First-principles data

- Nb5Ba2O9 (space group No. 123), La_Ba, 1/4 substitution: r2SCAN+SOC (remark: doubtful: it includes the strain energy of another functional's geometry) substitution energy 0.42 eV
- (100) Co2HfB2 surface (space group No. 139), 6.8-Å-thick slab: DFT (r2SCAN) surface energy 3.51 J/m²
- Zr5Se4 (space group No. 87): MACE-MPA-0 (machine-learned potential) volume 22.4 Å³ per atom
- (010) Al4Cu2Co surface (space group No. 8), 6.9-Å-thick slab: HISS work function 4.07 eV
- (11-20) AlCu5Co surface (space group No. 160), 6.4-Å-thick slab: DFT (r2SCAN) work function 4.37 eV
- WNiLaNaO6 (space group No. 11): BEEF-vdW largest spin moment on one atom 1.566 μB
- HgZnSeTe (space group P3m1): DFT (PBEsol) shear modulus (Hill average) 17.22 GPa, Young's modulus (Hill average) 46.26 GPa, elastic constant C11 70.20 GPa, elastic constant C12 39.05 GPa, elastic constant C13 33.31 GPa, elastic constant C33 92.84 GPa
- HfSn2GeO8 (space group Cmmm), (100) surface, 9.9 Å film: DFT (PBEsol) electron affinity 5.89 eV
- ZnAg3Sc2Mg2 (space group No. 115), neutral Va_Sc, supercell of 32 atoms: DFT (r2SCAN) mean outward shift of the defect site's first shell of neighbours -0.191 Å, largest shift of a host atom 0.340 Å
- Ga2Al4AsSb5 (space group C2), neutral Sb-on-Al antisite (next to 4 Sb), 36-atom cell, from the pure elements: mBEEF (remark: doubtful: it includes the strain energy of another functional's geometry) formation energy 2.17 eV
- (100) TiGeO4 surface (space group No. 12), 4.7-Å-thick slab: DFT (PBEsol) ionization potential 6.24 eV
- Ge6SSe3Te2 (space group P3m1), neutral S-on-Se antisite (site 2 of 3), 36-atom cell, from the pure elements: MACE-MPA-0 (machine-learned potential) formation energy 0.07 eV
- V6WMn (space group P4/mmm): DFT (PBEsol) density of states within about 0.4 eV of the Fermi level 1.185 states/eV per atom
- tantalum diarsenide, (101)-oriented film, approximately 10 Å thick: N12 work function 4.42 eV
- (100) ZnCa3 surface (space group No. 62), 11.8-Å-thick slab: hybrid DFT (HSE06) work function 2.78 eV
- PbAlLaGe (space group No. 156): SevenNet-0 (machine-learned potential) shear modulus (Hill average) 5.99 GPa, Young's modulus (Hill average) 17.25 GPa, highest zone-centre vibration of the computed cell 231.1 cm⁻¹, energy of mixing from LaAlGe2 and LaAlPb2 in the P-3m1 structure 74.43 meV/atom, Poisson's ratio (Hill average) 0.440, longitudinal speed of sound in a polycrystal 2.878 km/s